DFT results

At the PET-OMAD-S (machine-learned potential) level, CsAuSe in Cmcm, No. 63 shows a ΔE_f of -0.7 eV per atom.
At the MACE-MPA-0 (machine-learned potential) level, Ca2Pd4SnGeSi2 in P4mm (2 + 2 superlattice) shows a ΔE_f of -0.7 eV per atom.